Computed values

Within GLLB-SC, Hf2SnGeSi2N8 (Pm) is found to have a CBM effective mass of 0.38 mₑ.
Within GGA-PBE, Zr3GeSi2N8 (Pm) is found to have a CBM effective mass of 0.64 mₑ.
K2ReI4Cl2 (I4/mmm) was studied in RPBE (remark: doubtful), where its CBM effective mass equals 0.99 mₑ.
A sheet of Hf3SSe5 (R3) (thickness 1 layer) was studied in rev-vdW-DF2, where its CBM effective mass equals 0.34 mₑ.
Y2ScInN4 (I-4m2) was studied in GGA-PBE, where its CBM effective mass equals 0.32 mₑ.
Within WC, SnGeSi2O8 (Pm) is found to have a CBM effective mass of 0.33 mₑ.
Within GGA-PBEsol, MgCd2Se2S (P2_1) is found to have a CBM effective mass of 0.14 mₑ.
Within rVV10, PbGeF4 (P2_1) is found to have a CBM effective mass of 1.13 mₑ.
Within GGA-PBEsol, In5GaBAlP8 (Pm) is found to have a CBM effective mass of 0.22 mₑ.
Al8C4S3O (R3m) was studied in r²SCAN, where its CBM effective mass equals 0.36 mₑ.
Within mBJ, CdSnSiGeO7 (P1) is found to have a CBM effective mass of 0.40 mₑ.
Within rSCAN, RbCdBr3 (Pm-3m) is found to have a CBM effective mass of 0.17 mₑ.
Li4Ti2SiGeO10 (P-4m2) was studied in r²SCAN, where its CBM effective mass equals 2.46 mₑ.
Mg2TiSn3O10 (Cm) was studied in DFT-LDA, where its CBM effective mass equals 0.46 mₑ.
Sc2Al3InN6 (C2/m) was studied in SCAN (remark: doubtful), where its CBM effective mass equals 0.60 mₑ.
Within GGA-PBEsol, Na4Mg4Sb3P (Cm) is found to have a CBM effective mass of 0.10 mₑ.
Within optB88-vdW, a sheet of Ti2CO2 (I-4m2) (2 layers) is found to have a CBM effective mass of 0.48 mₑ.
Within revTPSS, YSc2Al2N5 (C2/m) is found to have a CBM effective mass of 0.30 mₑ.
Within DFT-LDA, WSSe (R3m) is found to have a CBM effective mass of 0.51 mₑ.
Within PBEsol+D3(BJ), In3Al2P4As (R3m) is found to have a CBM effective mass of 0.35 mₑ.
Within r²SCAN, a sheet of ZrAsBr (P3m1) (1 layer) is found to have a CBM effective mass of 2.03 mₑ.
KScBr4 (Cmmm) was studied in GGA-PBEsol (remark: doubtful), where its CBM effective mass equals 1.54 mₑ.
A sheet of BiSbTe3 (C2/m) (2L) was studied in PBE+D3(BJ), where its CBM effective mass equals 0.09 mₑ.
Within DFT-LDA, a sheet of CdCl2 (P-4m2) (5L) is found to have a CBM effective mass of 0.34 mₑ.